DFT results

With HSE06 on r2SCAN+rVV10 geometries, we obtain for few-layer WSe2 (N = 6, stacking order AbA BcB AbA BcB AbA BcB) (stacking listed bottom to top, anions in uppercase) (remark: not checked against measurements) a vacuum-aligned VBM at Γ (upper-side vacuum) of -5.245 eV, a proportion of the valence-band-edge state localised in layer 1 from the bottom of 4 %, a proportion of the valence-band-edge state localised in layer 2 from the bottom of 18 %, a proportion of the valence-band-edge state localised in layer 3 from the bottom of 29 %, a proportion of the valence-band-edge state localised in layer 4 from the bottom of 31 % and a proportion of the valence-band-edge state localised in layer 5 from the bottom of 16 %.